Relaxed structures from a DFT study of AlH3(N(CH3)3) adsorbed on Al/Co-terminated CoAl(110) precovered with 3.3 CH2CHCH2 per nm²

They can include metastable forms and reference structures, such as a clean host or a free molecule. Learned potentials proposed many of the starting structures, and made any amorphous part.

A slab (Al33C12Co32H27N), relaxed in rev-vdW-DF2 with the first 32 atoms held:
105
Lattice="9.8332 0 0 -3.2777 9.2708 0 0 0 25" pbc="T T F"
Al 0 0 6
Co 2.458 0 6
Al 4.917 0 6
Co 7.375 0 6
Co -0.819 2.318 6
Al 1.639 2.318 6
Co 4.097 2.318 6
Al 6.555 2.318 6
Al -1.639 4.635 6
Co 0.819 4.635 6
Al 3.278 4.635 6
Co 5.736 4.635 6
Co -2.458 6.953 6
Al 0 6.953 6
Co 2.458 6.953 6
Al 4.917 6.953 6
Co 0.819 1.159 8.007
Al 3.278 1.159 8.007
Co 5.736 1.159 8.007
Al 8.194 1.159 8.007
Al 0 3.477 8.007
Co 2.458 3.477 8.007
Al 4.917 3.477 8.007
Co 7.375 3.477 8.007
Co -0.819 5.794 8.007
Al 1.639 5.794 8.007
Co 4.097 5.794 8.007
Al 6.555 5.794 8.007
Al -1.639 8.112 8.007
Co 0.819 8.112 8.007
Al 3.278 8.112 8.007
Co 5.736 8.112 8.007
Co -0.816 2.329 9.991
Al 1.647 2.324 10.034
Co 4.106 2.316 10.026
Al 6.564 2.316 10.026
Co 0.814 4.632 10.009
Al 3.279 4.629 10.022
Co 5.739 4.622 9.994
Al 8.192 4.63 10.026
Al 0.001 6.95 10.023
Co -2.461 6.961 9.995
Co 2.463 6.955 9.998
Al 4.925 6.957 10.026
Co -0.817 9.266 10.01
Al 1.642 9.264 10.025
Co 4.095 9.264 10.004
Al 6.555 9.265 10.019
Al 8.179 1.183 11.948
Co 0.786 1.119 12.032
Al 3.206 1.199 11.987
Al 0.067 3.426 11.999
Al 4.977 3.422 12.016
Co -0.844 5.756 12.05
Al 1.62 5.823 11.973
Co 4.106 5.755 12.02
Al 6.523 5.811 11.952
Al -1.592 8.061 12.006
Al 3.341 8.062 12.014
Co 5.757 1.103 12.069
Co 7.41 3.493 12.114
Co 2.506 3.556 12.128
Co 0.843 8.101 12.093
Co 5.786 8.141 12.115
H 6.09 1.091 13.62
H 0.789 7.77 13.621
Al 4.591 0.194 13.971
C 0.513 0.955 14.013
C 3.498 4.034 13.98
C -1.31 4.206 13.952
C 4.09 5.379 13.995
C -1.143 5.654 14.04
C -3.072 8.796 13.961
C 7.26 3.547 14.131
C 2.081 3.869 14.091
C 5.418 8.312 14.093
H -0.422 3.613 14.225
H 4.118 3.196 14.339
H -2.26 8.127 14.292
H 1.529 4.769 14.406
H 4.687 9.064 14.431
H 1.478 1.171 14.487
H 3.424 1.213 14.483
H -0.295 1.542 14.485
H 7.293 2.531 14.532
H 5.082 5.413 14.467
H -0.222 5.98 14.542
H 3.438 6.117 14.476
H -2.017 6.154 14.491
H 1.717 2.964 14.58
H 6.464 4.146 14.59
H 5.274 7.337 14.558
H 2.099 6.926 15.765
H 3.524 8.007 15.82
N 1.644 8.975 15.984
H -0.117 7.795 16.052
C 2.529 7.817 16.239
H 6.484 1.111 16.26
H 2.918 0.26 16.406
H 4.828 1.771 16.424
C 5.476 0.911 16.646
C 0.306 8.673 16.56
H 2.62 7.64 17.325
H 0.409 8.457 17.638
H 5.526 0.755 17.737

A slab (Al33C12Co32H27N), relaxed in rev-vdW-DF2 with the first 32 atoms held:
105
Lattice="9.8332 0 0 -3.2777 9.2708 0 0 0 25" pbc="T T F"
Al 0 0 6
Co 2.458 0 6
Al 4.917 0 6
Co 7.375 0 6
Co -0.819 2.318 6
Al 1.639 2.318 6
Co 4.097 2.318 6
Al 6.555 2.318 6
Al -1.639 4.635 6
Co 0.819 4.635 6
Al 3.278 4.635 6
Co 5.736 4.635 6
Co -2.458 6.953 6
Al 0 6.953 6
Co 2.458 6.953 6
Al 4.917 6.953 6
Co 0.819 1.159 8.007
Al 3.278 1.159 8.007
Co 5.736 1.159 8.007
Al 8.194 1.159 8.007
Al 0 3.477 8.007
Co 2.458 3.477 8.007
Al 4.917 3.477 8.007
Co 7.375 3.477 8.007
Co -0.819 5.794 8.007
Al 1.639 5.794 8.007
Co 4.097 5.794 8.007
Al 6.555 5.794 8.007
Al -1.639 8.112 8.007
Co 0.819 8.112 8.007
Al 3.278 8.112 8.007
Co 5.736 8.112 8.007
Co -0.815 2.328 9.991
Al 1.649 2.324 10.034
Co 4.108 2.316 10.025
Al 6.566 2.316 10.025
Co 0.816 4.633 10.009
Al 3.281 4.629 10.022
Co 5.741 4.621 9.994
Al 8.194 4.63 10.026
Al 0.003 6.95 10.024
Co -2.459 6.961 9.995
Co 2.464 6.955 9.998
Al 4.926 6.957 10.026
Co -0.816 9.265 10.008
Al 1.643 9.263 10.025
Co 4.096 9.264 10.004
Al 6.556 9.265 10.018
Al 8.181 1.181 11.948
Co 0.79 1.12 12.033
Al 3.21 1.198 11.982
Al 0.07 3.426 11.999
Al 4.979 3.421 12.015
Al 1.623 5.823 11.975
Co 4.108 5.756 12.019
Al 6.525 5.81 11.952
Al -1.59 8.061 12.005
Al 3.342 8.062 12.015
Co 5.759 1.103 12.069
Co 7.413 3.491 12.111
Co 2.51 3.555 12.127
Co -0.842 5.755 12.052
Co 0.844 8.103 12.095
Co 5.79 8.141 12.115
H 6.098 1.092 13.617
H 0.766 7.783 13.625
C -1.294 4.214 13.95
Al 4.597 0.196 13.975
C 0.522 0.959 14.013
C 3.51 4.029 13.977
C 4.111 5.37 13.992
C -1.142 5.663 14.041
C -3.059 8.8 13.959
C 7.283 3.54 14.129
C 2.092 3.873 14.091
C 5.433 8.309 14.095
H -0.401 3.629 14.224
H 4.125 3.187 14.336
H -2.244 8.134 14.288
H 1.546 4.777 14.405
H 4.7 9.058 14.436
H 1.487 1.177 14.488
H 3.442 1.215 14.51
H -0.287 1.545 14.486
H 7.33 2.524 14.529
H 5.105 5.397 14.459
H -0.227 5.998 14.546
H 3.466 6.111 14.477
H -2.024 6.153 14.489
H 1.723 2.971 14.581
H 6.481 4.129 14.593
H 5.297 7.333 14.559
H 2.053 6.899 15.739
H 3.518 7.927 15.77
N 1.681 8.963 15.981
H -0.125 7.856 16.088
H 6.583 1.034 16.219
C 2.527 7.77 16.208
H 4.959 1.76 16.424
H 2.994 0.325 16.468
C 5.577 0.875 16.63
C 0.349 8.709 16.593
H 2.636 7.582 17.291
H 5.647 0.715 17.72
H 0.475 8.476 17.665

A slab (Al33C12Co32H27N), relaxed in rev-vdW-DF2 with the first 32 atoms held:
105
Lattice="9.8332 0 0 -3.2777 9.2708 0 0 0 25" pbc="T T F"
Al 0 0 6
Co 2.458 0 6
Al 4.917 0 6
Co 7.375 0 6
Co -0.819 2.318 6
Al 1.639 2.318 6
Co 4.097 2.318 6
Al 6.555 2.318 6
Al -1.639 4.635 6
Co 0.819 4.635 6
Al 3.278 4.635 6
Co 5.736 4.635 6
Co -2.458 6.953 6
Al 0 6.953 6
Co 2.458 6.953 6
Al 4.917 6.953 6
Co 0.819 1.159 8.007
Al 3.278 1.159 8.007
Co 5.736 1.159 8.007
Al 8.194 1.159 8.007
Al 0 3.477 8.007
Co 2.458 3.477 8.007
Al 4.917 3.477 8.007
Co 7.375 3.477 8.007
Co -0.819 5.794 8.007
Al 1.639 5.794 8.007
Co 4.097 5.794 8.007
Al 6.555 5.794 8.007
Al -1.639 8.112 8.007
Co 0.819 8.112 8.007
Al 3.278 8.112 8.007
Co 5.736 8.112 8.007
Co 2.463 0.002 9.998
Al 4.925 0.004 10.026
Co 7.373 0.008 9.996
Co -0.817 2.312 10.009
Al 1.642 2.31 10.025
Co 4.095 2.311 10.004
Al 6.555 2.312 10.019
Al -1.63 4.641 10.034
Co 0.829 4.633 10.025
Al 3.287 4.634 10.025
Co 5.739 4.646 9.99
Al 0.002 6.947 10.022
Co 2.462 6.939 9.994
Al 4.915 6.948 10.026
Co 7.37 6.95 10.009
Al -3.276 9.267 10.024
Al 4.902 3.5 11.947
Al 3.341 1.11 12.014
Al 8.242 1.108 12.006
Co 7.342 3.437 12.032
Al -0.071 3.516 11.986
Al 1.699 5.74 12.015
Al 6.623 5.743 11.998
Al -1.656 8.14 11.974
Co 0.828 8.073 12.019
Al 3.245 8.128 11.952
Co 0.844 1.149 12.094
Co 5.787 1.188 12.115
Co 2.48 3.422 12.068
Co 4.132 5.809 12.112
Co -0.771 5.873 12.128
Co 5.712 8.073 12.052
H 0.782 0.823 13.623
H 2.812 3.416 13.618
C 6.761 1.842 13.961
Al 1.317 2.514 13.972
C 7.072 3.271 14.013
C 0.225 6.349 13.978
C 5.252 6.528 13.951
C 0.815 7.695 13.994
C 5.418 7.976 14.042
C 5.417 1.361 14.093
C 3.989 5.866 14.129
C -1.192 6.183 14.091
H 6.14 5.935 14.224
H 7.572 1.172 14.293
H 0.845 5.512 14.335
H 4.689 2.115 14.43
H -1.745 7.083 14.408
H 0.151 3.533 14.487
H 8.039 3.485 14.487
H 6.266 3.861 14.486
H 4.025 4.851 14.531
H 1.807 7.73 14.466
H 6.339 8.302 14.542
H 0.162 8.431 14.476
H 4.543 8.474 14.495
H 5.272 0.386 14.559
H -1.555 5.278 14.58
H 3.192 6.464 14.589
H 3.523 1.036 15.808
H -1.192 9.242 15.761
N 1.656 2.025 15.984
H -0.119 0.866 16.068
C 2.529 0.857 16.233
H 3.237 3.413 16.245
H -0.338 2.604 16.422
H 1.591 4.094 16.419
C 0.319 1.739 16.572
C 2.229 3.227 16.639
H 2.625 0.678 17.318
H 0.429 1.523 17.648
H 2.285 3.073 17.73

A slab (Al33C12Co32H27N), relaxed in rev-vdW-DF2 with the first 32 atoms held:
105
Lattice="9.8332 0 0 -3.2777 9.2708 0 0 0 25" pbc="T T F"
Al 0 0 6
Co 2.458 0 6
Al 4.917 0 6
Co 7.375 0 6
Co -0.819 2.318 6
Al 1.639 2.318 6
Co 4.097 2.318 6
Al 6.555 2.318 6
Al -1.639 4.635 6
Co 0.819 4.635 6
Al 3.278 4.635 6
Co 5.736 4.635 6
Co -2.458 6.953 6
Al 0 6.953 6
Co 2.458 6.953 6
Al 4.917 6.953 6
Co 0.819 1.159 8.007
Al 3.278 1.159 8.007
Co 5.736 1.159 8.007
Al 8.194 1.159 8.007
Al 0 3.477 8.007
Co 2.458 3.477 8.007
Al 4.917 3.477 8.007
Co 7.375 3.477 8.007
Co -0.819 5.794 8.007
Al 1.639 5.794 8.007
Co 4.097 5.794 8.007
Al 6.555 5.794 8.007
Al -1.639 8.112 8.007
Co 0.819 8.112 8.007
Al 3.278 8.112 8.007
Co 5.736 8.112 8.007
Al 0.006 0.004 10.023
Co 7.375 0.001 9.987
Co -0.812 2.325 9.998
Al 1.637 2.31 10.029
Co 4.104 2.312 9.996
Al 6.556 2.318 10.015
Al -1.639 4.644 10.031
Co 0.809 4.635 10.003
Al 3.283 4.637 10.02
Co 5.732 4.638 9.996
Al -0.006 6.945 10.032
Co 2.46 6.949 10.011
Al 4.91 6.949 10.033
Co -2.458 6.957 10.012
Co -0.816 9.262 10.024
Al 1.644 9.268 10.018
Al 3.226 1.218 11.982
Al 8.159 1.185 11.959
Al 0.052 3.445 11.999
Al 4.958 3.435 11.992
Co 2.484 3.518 12.028
Co 7.382 3.5 12.031
Al 1.604 5.825 11.972
Al 6.49 5.818 11.988
Al -1.583 8.079 12.021
Al 3.337 8.1 11.986
Co 5.76 8.155 12.037
Co 0.783 1.125 12.121
Co 5.744 1.14 12.076
Co -0.864 5.74 12.142
Co 4.063 5.742 12.125
Co 0.86 8.124 12.07
H 6.114 1.214 13.6
H 0.941 7.79 13.609
C 0.644 0.002 13.961
Al 4.638 0.225 13.975
C 7.589 3.679 14.024
C 2.567 3.877 14.006
C -1.073 4.567 13.991
C 3.034 5.263 13.954
C 5.974 8.473 14.007
C 0.618 1.417 14.121
C 4.414 5.587 14.114
C -1.179 5.985 14.146
H 2.292 6.03 14.234
H -0.123 4.114 14.308
H -1.7 8.768 14.266
H 5.141 9.052 14.441
H -0.313 1.837 14.526
H 1.519 1.873 14.524
H 7.791 2.7 14.481
H 3.285 3.189 14.482
H 1.598 3.785 14.512
H 6.729 4.134 14.537
H 5.042 4.771 14.497
H -2.143 6.358 14.517
H 4.663 6.55 14.55
H 3.394 1.096 14.553
H -0.326 6.511 14.579
H 6.101 7.535 14.561
H 3.915 8.519 15.7
H 2.724 7.19 15.816
H 6.486 1.545 16.031
N 1.909 9.139 15.972
C 3.006 8.175 16.207
H 4.761 1.91 16.333
H 0.408 7.672 16.285
H 3.15 0.092 16.512
C 5.571 1.193 16.525
C 0.694 8.656 16.68
H 3.21 8.088 17.289
H 5.747 1.109 17.611
H 0.906 8.566 17.759

A slab (Al33C12Co32H27N), relaxed in rev-vdW-DF2 with the first 32 atoms held:
105
Lattice="9.8332 0 0 -3.2777 9.2708 0 0 0 27.5" pbc="T T F"
Al 0 0 6
Co 2.458 0 6
Al 4.917 0 6
Co 7.375 0 6
Co -0.819 2.318 6
Al 1.639 2.318 6
Co 4.097 2.318 6
Al 6.555 2.318 6
Al -1.639 4.635 6
Co 0.819 4.635 6
Al 3.278 4.635 6
Co 5.736 4.635 6
Co -2.458 6.953 6
Al 0 6.953 6
Co 2.458 6.953 6
Al 4.917 6.953 6
Co 0.819 1.159 8.007
Al 3.278 1.159 8.007
Co 5.736 1.159 8.007
Al 8.194 1.159 8.007
Al 0 3.477 8.007
Co 2.458 3.477 8.007
Al 4.917 3.477 8.007
Co 7.375 3.477 8.007
Co -0.819 5.794 8.007
Al 1.639 5.794 8.007
Co 4.097 5.794 8.007
Al 6.555 5.794 8.007
Al -1.639 8.112 8.007
Co 0.819 8.112 8.007
Al 3.278 8.112 8.007
Co 5.736 8.112 8.007
Al 4.919 0.003 10.045
Co 7.376 0.008 10.001
Al 1.64 2.315 9.99
Co 4.108 2.303 9.973
Al 6.564 2.325 10.034
Co 8.999 2.329 10.002
Co 0.801 4.644 9.999
Al 3.273 4.627 10.016
Co 5.743 4.633 9.994
Co 2.463 6.95 9.998
Al 0.007 6.952 10.028
Al 4.919 6.954 10.032
Co 7.362 6.962 10.005
Co -0.794 9.246 10.018
Al -3.275 9.269 10.034
Al -1.625 4.632 10.051
Co 0.875 1.202 11.924
Co 2.439 3.417 11.926
Al 8.282 1.131 12.025
Al 4.853 3.479 11.977
Al 1.714 5.736 12.031
Al 6.611 5.745 11.983
Co 4.13 5.783 12.048
Co -0.768 5.869 12.022
Al -1.684 8.143 12.034
Al 3.249 8.129 11.978
Al 3.301 1.149 12.084
Co 5.779 1.208 12.052
Co 7.369 3.446 12.126
Al 0.02 3.488 12.101
Co 0.862 8.061 12.085
Co 5.691 8.068 12.114
C -0.958 6.998 13.836
C 5.488 6.772 13.909
C 5.828 1.607 14.029
C 7.122 2.292 13.978
C 4.304 5.917 14.044
C 1.463 7.549 13.977
C 0.114 8.006 13.993
C 7.257 3.713 14.131
H -0.631 5.98 14.138
C 5.476 8.203 14.114
H 6.432 6.269 14.181
H 1.593 6.486 14.241
H 7.998 1.688 14.272
H 5.033 2.252 14.433
H -1.871 7.253 14.395
H 6.373 4.218 14.542
H 4.511 4.941 14.501
H 2.218 8.168 14.472
H 4.552 8.613 14.544
H -0.133 8.956 14.483
H 5.842 0.66 14.588
H 8.192 4.085 14.558
H 3.477 6.389 14.584
H 6.366 8.649 14.569
H 0.672 1.808 15.047
H 2.739 2.926 15.006
H 0.505 4.534 15.073
C 0.775 1.567 16.117
H 3.449 1.714 16.13
C 2.92 2.681 16.065
H 1.247 0.573 16.217
H 3.535 3.466 16.527
H -0.215 1.549 16.594
Al 0.687 4.415 16.676
N 1.618 2.596 16.772
H 1.795 5.39 17.32
H -0.659 4.133 17.513
C 1.839 2.236 18.193
H 2.355 1.263 18.263
H 0.871 2.177 18.705
H 2.453 3.011 18.671

A slab (Al33C12Co32H27N), relaxed in rev-vdW-DF2 with the first 32 atoms held:
105
Lattice="9.8332 0 0 -3.2777 9.2708 0 0 0 27.5" pbc="T T F"
Al 0 0 6
Co 2.458 0 6
Al 4.917 0 6
Co 7.375 0 6
Co -0.819 2.318 6
Al 1.639 2.318 6
Co 4.097 2.318 6
Al 6.555 2.318 6
Al -1.639 4.635 6
Co 0.819 4.635 6
Al 3.278 4.635 6
Co 5.736 4.635 6
Co -2.458 6.953 6
Al 0 6.953 6
Co 2.458 6.953 6
Al 4.917 6.953 6
Co 0.819 1.159 8.007
Al 3.278 1.159 8.007
Co 5.736 1.159 8.007
Al 8.194 1.159 8.007
Al 0 3.477 8.007
Co 2.458 3.477 8.007
Al 4.917 3.477 8.007
Co 7.375 3.477 8.007
Co -0.819 5.794 8.007
Al 1.639 5.794 8.007
Co 4.097 5.794 8.007
Al 6.555 5.794 8.007
Al -1.639 8.112 8.007
Co 0.819 8.112 8.007
Al 3.278 8.112 8.007
Co 5.736 8.112 8.007
Co 2.444 0.009 9.994
Co -0.812 2.323 9.996
Co 4.082 2.332 10.008
Al 6.559 2.314 10.024
Co 0.814 4.633 10.011
Al 3.274 4.63 10.04
Co 5.736 4.626 9.996
Al 8.193 4.628 10.035
Co 2.485 6.944 9.983
Co -2.461 6.961 9.996
Al 0.008 6.958 10.025
Al -3.276 9.264 10.034
Al 1.638 9.266 9.989
Co 4.111 9.253 9.989
Al 1.656 2.316 10.065
Al 4.919 6.961 10.054
Co 5.716 1.088 11.916
Co 0.88 8.157 11.934
Al 8.148 1.17 11.966
Al 0.069 3.421 12.023
Al 4.983 3.402 12.03
Co 4.104 5.744 12.049
Al 6.525 5.815 11.967
Al 1.601 5.861 11.996
Al -1.548 8.052 12.024
Co 0.808 1.11 12.062
Al 3.284 1.144 12.097
Co 2.509 3.54 12.145
Co 7.415 3.479 12.118
Co -0.849 5.745 12.052
Al 3.314 8.094 12.119
Co 5.794 8.149 12.128
C -1.409 4.11 13.956
C 3.448 4.086 14.033
C 4.005 5.443 14.039
C -1.226 5.566 14.031
C -3.047 8.781 13.988
C 0.644 0.91 14.055
C 7.147 3.468 14.128
C 2.038 3.866 14.105
C 5.418 8.374 14.115
H -0.534 3.514 14.26
H -2.279 8.054 14.299
H 4.094 3.28 14.41
H 1.442 4.751 14.375
H 1.622 1.047 14.533
H -0.108 1.553 14.539
H 7.137 2.454 14.537
H 4.989 5.501 14.524
H -2.115 6.069 14.45
H 3.33 6.191 14.486
H 4.717 9.151 14.454
H 1.697 2.964 14.613
H 6.354 4.09 14.561
H -0.335 5.899 14.58
H 5.223 7.413 14.588
H 2.864 5.453 16.552
H 4.531 3.279 17.073
H 1.277 4.808 17.062
C 2.121 5.444 17.36
H 1.764 6.473 17.542
H 2.055 2.279 17.696
Al 3.417 2.978 18.201
H 4.628 5.748 18.167
N 2.744 4.888 18.585
C 3.894 5.734 18.983
H 3.56 6.764 19.195
H 0.905 4.213 19.373
H 3.96 2.561 19.659
C 1.746 4.848 19.679
H 4.363 5.307 19.878
H 1.379 5.864 19.9
H 2.211 4.419 20.575

A slab (Al32C9Co32H15), relaxed in rev-vdW-DF2 with the first 32 atoms held:
88
Lattice="9.8332 0 0 -3.2777 9.2708 0 0 0 25" pbc="T T F"
Al 0 0 6
Co 2.458 0 6
Al 4.917 0 6
Co 7.375 0 6
Co -0.819 2.318 6
Al 1.639 2.318 6
Co 4.097 2.318 6
Al 6.555 2.318 6
Al -1.639 4.635 6
Co 0.819 4.635 6
Al 3.278 4.635 6
Co 5.736 4.635 6
Co -2.458 6.953 6
Al 0 6.953 6
Co 2.458 6.953 6
Al 4.917 6.953 6
Co 0.819 1.159 8.007
Al 3.278 1.159 8.007
Co 5.736 1.159 8.007
Al 8.194 1.159 8.007
Al 0 3.477 8.007
Co 2.458 3.477 8.007
Al 4.917 3.477 8.007
Co 7.375 3.477 8.007
Co -0.819 5.794 8.007
Al 1.639 5.794 8.007
Co 4.097 5.794 8.007
Al 6.555 5.794 8.007
Al -1.639 8.112 8.007
Co 0.819 8.112 8.007
Al 3.278 8.112 8.007
Co 5.736 8.112 8.007
Al 0.009 0.005 10.026
Co 7.372 0.008 9.997
Al 1.638 2.312 9.987
Co 4.111 2.299 9.99
Al 6.558 2.311 10.034
Co 9 2.327 9.991
Al 3.283 4.631 10.022
Co 5.745 4.641 9.994
Co 0.805 4.65 10.003
Al -0.003 6.949 10.041
Co 2.459 6.945 9.996
Al 4.917 6.947 10.036
Co 7.372 6.952 10.009
Co -0.793 9.261 9.984
Al 4.919 0.008 10.056
Al -1.62 4.636 10.061
Co 0.88 1.205 11.932
Co 2.439 3.405 11.912
Al 8.284 1.101 12.025
Al 4.872 3.489 11.965
Al 1.705 5.717 12.021
Al 6.624 5.739 12.019
Al 3.247 8.134 11.969
Al -1.674 8.179 12.002
Al 3.314 1.14 12.121
Co 5.797 1.201 12.131
Co 7.365 3.43 12.05
Al 0.006 3.462 12.088
Co 4.136 5.797 12.114
Co -0.772 5.856 12.143
Co 0.826 8.062 12.056
Co 5.712 8.062 12.056
C 6.747 1.799 13.996
C 7.212 3.187 14.04
C 0.199 6.41 14.024
C 5.157 6.431 13.954
C 0.713 7.781 14.049
C 5.358 7.884 14.036
C 5.363 1.459 14.112
C 3.871 5.804 14.122
C -1.201 6.137 14.119
H 7.48 1.048 14.327
H 6.026 5.822 14.252
H 4.692 2.272 14.425
H 0.883 5.614 14.358
H -1.818 6.994 14.426
H 8.199 3.289 14.513
H 6.49 3.86 14.531
H 3.849 4.794 14.54
H 3.086 6.441 14.546
H 1.701 7.864 14.523
H 4.478 8.394 14.464
H 0.019 8.495 14.519
H 5.112 0.515 14.593
H -1.503 5.209 14.602
H 6.256 8.2 14.582
